Calculated properties

r2SCAN+rVV10//rev-vdW-DF2 predicts that atomic H adsorbed on Ir(111) precovered with 23.6 B per nm² (1.61 nm² cell) (remark: the same calculation in rev-vdW-DF2 missed its lab check on clean surfaces; the search may have missed a lower arrangement of the layer; the clean surface's cell may differ in width) has a change in adsorption energy from the clean surface (positive if weaker) of -0.27 eV.
r2SCAN+rVV10//rev-vdW-DF2 predicts that O2 on CO-precovered Rh(111) (6.0 CO/nm²) (1.01 nm² of surface per periodic cell) (remark: the same calculation in rev-vdW-DF2 missed its lab check on clean surfaces; an adsorbed state may be short-lived; the slab's lower magnetic state isn't used) has a change in adsorption energy from the clean surface (positive if weaker) of 0.22 eV.
optB88-vdW//rev-vdW-DF2 predicts that NH3 adsorbed on Ru(0001) precovered with 2.5 acac per nm² (1.59 nm² cell, acac: acetylacetonate) (remark: the same calculation in rev-vdW-DF2 missed its lab check on clean surfaces; the clean surface's cell may differ in width) has a change in adsorption energy from the clean surface (positive if weaker) of -0.35 eV.
optB88-vdW//rev-vdW-DF2 predicts that Mo(N(CH3)2)4 adsorbed on Mo(110) precovered with 4.6 NH per nm² (1.75 nm² of surface per periodic cell) (remark: the same calculation in rev-vdW-DF2 missed its lab check on clean surfaces; an adsorbed state may be short-lived) has a change in adsorption energy from the clean surface (positive if weaker) of 1.05 eV.
optB88-vdW//rev-vdW-DF2 predicts that Al(CH3)2 adsorbed on Al-terminated θ-CuAl2(001) precovered with 2.2 acac per nm² (1.83 nm² cell, acac: acetylacetonate) (remark: the same calculation in rev-vdW-DF2 missed its lab check on clean surfaces; the surface itself rearranges; the layer has a lower arrangement that the search missed; the clean surface's cell may differ in width) has a change in adsorption energy from the clean surface (positive if weaker) of -0.27 eV.